First-principles data

| Formula | Symmetry | System | Method | Shortest P-Cu distance [Å] | Displacement of P off the lattice site [Å] |
|---|---|---|---|---|---|
| Cu | Fm-3m | Co-P pair (Co on Cu's site and P on Cu's site), 108-site supercell, 2.44 Å apart, on lattice sites 2.53 Å apart, sharing 4 host neighbours | DFT (r2SCAN) | 2.51 | 0.04 |